| crystal | symmetry | system | method | remark | result |
|---|---|---|---|---|---|
| tetragonal Bi₂PdLa | P4/nmm, #129 | - | r²SCAN+SOC | - | formation enthalpy -0.79 eV/atom |
| MgZrRh | P4/nmm | (100) surface, 16.2 Å film | HSE12s | - | work function 3.89 eV |
| cubic MnCu₃LiSe₄ | P-43m, #215 | bismuth dopant on a manganese site, 1-in-4 replacement | DFT-HSE06 | - | total spin magnetic moment of the cell 8 Bohr magnetons; maximum spin magnetic moment on a single atom 4.022 Bohr magnetons |
| trigonal PdNaO₆I(11-20) slab | P312, #149 | 7.7 Å thick | DFT-PBEsol | - | EA 6.37 eV |
| tetragonal CuUPO(100) slab | P4/nmm, #129 | 5.6 Å thick | DFT-r2SCAN | - | density of electronic states g(E) within roughly 0.2 eV on either side of the Fermi level 0.250 states/eV per atom; degree of spin polarisation around E_F 40.19 %; maximum spin magnetic moment on a single atom 2.140 Bohr magnetons |
| orthorhombic Ti₃GeC(110) slab | Cmcm, #63 | 9.1 Å thick | HSEsol | doubtful: it includes the strain energy of another functional's geometry | E_surf 2.86 J m⁻² |
| orthorhombic Ni₂PtFe₃(100) slab | Cmmm, #65 | 7.2 Å thick | DFT-PBEsol | - | density of electronic states g(E) within roughly 0.2 eV on either side of the Fermi level 1.033 states/eV per atom; degree of spin polarisation around E_F -68.63 %; maximum spin magnetic moment on a single atom 3.006 Bohr magnetons |
| tetragonal Ir₅TiMg₂B₂ | P4/mbm, #127 | niobium dopant on a titanium site, 1-in-4 replacement | DFT-HSE06 | - | density of electronic states g(E) within roughly 0.4 eV on either side of the Fermi level 0.146 states/eV per atom |
| BaPdGeSi2 | I4mm | - | DFT-HSE06 | - | density of electronic states g(E) within roughly 0.4 eV on either side of the Fermi level 0.292 states/eV per atom |
| trigonal CuNi₂Co₂ | P-3m1, #164 | - | DFT-r2SCAN | - | density of electronic states g(E) within roughly 0.4 eV on either side of the Fermi level 0.731 states/eV per atom; degree of spin polarisation around E_F -60.66 %; maximum spin magnetic moment on a single atom 1.839 Bohr magnetons |
| orthorhombic TiZr₂N(010) slab | Immm, #71 | 4.1 Å thick | PET-OMAD-S (machine-learned potential) | - | E_surf 1.76 J m⁻² |
| tetragonal GeSiC | I-4m2, #119 | arsenic dopant on a silicon site, 1-in-10 replacement | SCAN+rVV10 | - | density of electronic states g(E) within roughly 0.4 eV on either side of the Fermi level 0.130 states/eV per atom |
| triclinic RbCN₄HO | P-1, #2 | phosphorus dopant on a carbon site, 1-in-6 replacement | DFT (LDA) | - | total spin magnetic moment of the cell 1 Bohr magnetons; maximum spin magnetic moment on a single atom 0.400 Bohr magnetons |
| trigonal TcRb₂F₆ | P-3m1, #164 | neutral rubidium-site vacancy, 27-atom supercell, elemental reference states | r²SCAN+D3(BJ) | - | formation energy 4.09 eV |
| orthorhombic MnZrP(010) slab | Pnma, #62 | 5.4 Å thick | DFT-r2SCAN | doubtful | work function 3.98 eV |
| Sn3GeS4Se4 | - | neutral S-on-Se antisite (site 3 of 4) in a sheet, 36-atom cell | vdW-DF-C09 | - | ionization potential (IP) 6.20 eV |